DFT results

## CaYMn4Ge4 in P4/mmm
DFT (r2SCAN) results
bulk modulus B: 74 GPa

## FeCuO3 in No. 148
r²SCAN+U results
computed smallest direct gap: 0.79 eV

## NiP4O11 in No. 14
r²SCAN+U+rVV10 results
computed smallest direct gap: 5.09 eV

## MgZnSi2P4 in I-4
DFT (r2SCAN) results
total magnetic moment per atom: 0.00 μ_B/atom

## ZrBi12O20 sillenite
hybrid DFT (HSE06) results
HSE06 bulk modulus: 53 GPa
shear modulus (HSE06): 28 GPa
Young's modulus E from the HSE06 hybrid functional: 71 GPa

## MnLiK2H6 in No. 225
a test of r²SCAN's magnetic order (no splitting calculated) results
remark: not an altermagnet
mean altermagnetic spin-splitting energy calculated with the HSE06 hybrid functional: 0.000 eV

## Magnéli phase V9O17
r²SCAN+U results
computed smallest direct gap: 0.31 eV

## beta′-RuNb
r²SCAN+rVV10 results
total magnetic moment per atom: 0.00 μ_B/atom